First-principles data

We ran hybrid DFT (HSE06) on the C<sub>O</sub>-V<sub>O</sub> associate in monoclinic HfO<sub>2</sub> in P2<sub>1</sub>/c, monoclinic (O sites: CN = 4 to Hf, d<sub>avg</sub> = 2.20 Å, and CN = 3 to Hf, d<sub>avg</sub> = 2.08 Å, M = 0 μB (q = +2), 1 μB (q = +1), metastable at q = +1) (remark: it has rearranged away from the named sites; one charge is never the lowest (negative U)) and found that its transition level above valence band (+2/+1) is 4.45 eV and its transition level below conduction band (+2/+1) is 1.27 eV.

We ran PBEsol on r2SCAN geometries on antimony hopping between interstitial positions in hexagonal AlTi<sub>2</sub>N in P6<sub>3</sub>/mmc, hexagonal (remark: not checked against measurements) and found that its migration barrier (within the (001) plane) is 1.38 eV, its upper bound on the migration barrier (in all three dimensions) is 9.22 eV, its solution energy at the highest saddle (against bulk Sb) is 3.52 eV, its energy of the true interstitial above the lowest form, where it takes a host atom's site is 1.31 eV and its migration barrier as a true interstitial, never resting on a host atom's site is 11.26 eV.